Simulation summary

| formula | symmetry | case | theory | remark | directionally averaged hole effective mass (harmonic mean) [m_e] |
|---|---|---|---|---|---|
| PbSb2O6-type strontium metaantimonate | P$\bar{3}$1m, no. 162 | -3% uniaxial strain along [0001], other dimensions held | PBE+D3(BJ) | doubtful | 3.534 |